Simulation summary

DFT-LDA gives CoPtRhTa (space group Pmmm, no. 47) (under uniaxial strain of -0.5% in the [001] direction) a magnetization M of 0.06 μB per atom.
DFT (PBEsol) gives HP2-silicon disulfide (space group P2₁/c, no. 14) (remark: doubtful) a harmonic average of the effective mass of holes over crystal directions of 1.404 mₑ.
DFT (PBEsol) gives AsSc₄Te₄ (space group I4/m, no. 87) an atomic volume of 25.7 A^3/atom.
PET-OMAD-S+D3(BJ) (machine-learned potential) gives AsSbTe₃ (space group C2/m, no. 12) a formation energy from the elements of -0.06 eV per atom.
DFT (PBEsol) predicts that Co₆FeMn (space group Cmmm, no. 65) (remark: doubtful) has a magnetization M of 0.92 μB per atom.
PET-MAD-S 1.6 (machine-learned potential) gives KBaHgBi (space group F-43m) a polycrystalline longitudinal elastic wave velocity v_l of 2.524 km/s, a shear sound speed (polycrystalline) of 1.475 km/s and a θ_D from the mean sound velocity of 145.2 K.
rVV10 gives Pt₄Se₈Te₂Zr (space group P3m1, no. 156) an atomic volume of 23.6 A^3/atom.
DFT (PBEsol) predicts that Ge₃Ni₅Pt₃Si₅ (space group Cm, no. 8) (pressurized to 6 GPa) has an atomic volume of 13.1 A^3/atom.